DFT results

crystal	symmetry	case	method	remark	result
cubic silver	Fm$\bar{3}$m, cubic	under (111)[1$\bar{1}$0] shear, all other stress components relaxed	DFT (r2SCAN)	-	E$_{strain}$ at shear strain γ = 17.5% 21.2 meV per atom
indium phosphide	F$\bar{4}$3m, cubic	ordered alloy formed by replacing 1 out of every 8 In atoms with Ge, F$\bar{4}$3m In$_{7}$GeP$_{8}$ cell, zero net charge, [111] tensile loading, transverse and shear stresses relaxed	DFT (r2SCAN)	-	strain energy at 15% tensile strain 141.2 meV per atom; strain energy at 17.5% tensile strain 183.9 meV per atom; strain energy at 20% tensile strain 227.1 meV per atom
Si	P63/mmc	hexagonal-diamond structure, in shear on (0001) along [1-100], other stresses relaxed	DFT (r2SCAN)	-	E$_{strain}$ at shear strain γ = 21% 141.9 meV per atom; E$_{strain}$ at shear strain γ = 24.5% 186.4 meV per atom; E$_{strain}$ at shear strain γ = 28% 232.5 meV per atom; E$_{strain}$ at shear strain γ = 31.5% 278.3 meV per atom; E$_{strain}$ at shear strain γ = 35% 321.8 meV per atom
cubic aluminum arsenide	F$\bar{4}$3m, cubic	under [110] uniaxial compressive stress	DFT (r2SCAN)	past the first instability in r2SCAN	strain energy at 14% compressive strain 215.0 meV per atom; strain energy at 16% compressive strain 291.4 meV per atom; strain energy at 18% compressive strain 377.7 meV per atom; strain energy at 19% compressive strain 422.0 meV per atom; strain energy at 20% compressive strain 465.2 meV per atom
tetragonal titanium aluminide	P4/mmm, tetragonal	L1₀, (001)[110] shear, other stresses relaxed	DFT (r2SCAN)	run without spin, though a magnetic state lies lower at the highest stress	E$_{strain}$ at shear strain γ = 1.4% 1.2 meV per atom; E$_{strain}$ at shear strain γ = 3.5% 7.6 meV per atom; E$_{strain}$ at shear strain γ = 7% 30.0 meV per atom; E$_{strain}$ at shear strain γ = 10.5% 65.8 meV per atom; E$_{strain}$ at shear strain γ = 14% 113.0 meV per atom; E$_{strain}$ at shear strain γ = 17.5% 169.1 meV per atom
cubic tungsten	Pm$\bar{3}$n, cubic	A15 phase, pure shear stress on the (001) plane in the [110] direction	DFT (r2SCAN)	past the first instability in r2SCAN	E$_{strain}$ at shear strain γ = 28% 374.0 meV per atom
CdSe	F-43m	in tension along [100], other stresses relaxed	DFT (r2SCAN)	past the first instability in r2SCAN	strain energy at 27.5% tensile strain 230.2 meV per atom; strain energy at 30% tensile strain 277.3 meV per atom; strain energy at 32.5% tensile strain 328.4 meV per atom; strain energy at 35% tensile strain 383.3 meV per atom; strain energy at 37.5% tensile strain 441.4 meV per atom; strain energy at 40% tensile strain 502.2 meV per atom
cubic zirconium carbide	Fm$\bar{3}$m, cubic	under (110)[1$\bar{1}$0] shear, all other stress components relaxed	DFT (r2SCAN)	-	E$_{strain}$ at shear strain γ = 1.4% 1.4 meV per atom; E$_{strain}$ at shear strain γ = 3.5% 9.0 meV per atom; E$_{strain}$ at shear strain γ = 7% 35.4 meV per atom; E$_{strain}$ at shear strain γ = 10.5% 77.9 meV per atom